{"formula": "In2S2Se", "sg": "R-3m, #166", "case": "2D form, 2 layers thick", "xc": "HSE06+D3", "remark": "doubtful: the cells may differ in a second way, such as a distortion that only some of them made, so their differences needn't come from the stated change", "E_vac − E_VBM [eV]": 6.88}
{"formula": "BaCdOS(11-20) surface", "sg": "P63mc, #186", "case": "6.3 Å thick", "xc": "HSE06 hybrid DFT", "E_vac − E_VBM [eV]": 5.28}
{"formula": "AlGa4N3P2(100) surface", "sg": "C2, #5", "case": "7.7 Å thick", "xc": "HISS", "remark": "doubtful: the cells may differ in a second way, such as a distortion that only some of them made, so their differences needn't come from the stated change", "E_vac − E_VBM [eV]": 6.29}
{"formula": "calcium magnesium tungstate (Ca2MgWO6)", "sg": "P21/c, #14", "case": "(010)-oriented surface, 11.1 Å thick", "xc": "GAM", "E_vac − E_VBM [eV]": 5.51}